DFT results

formula, symmetry, functional, theoretical band gap E_g [eV]
CsInI2, R-3m, hybrid DFT (HSE06), 3.09
AuIn5Bi, I4mm, DFT (r2SCAN), 0.00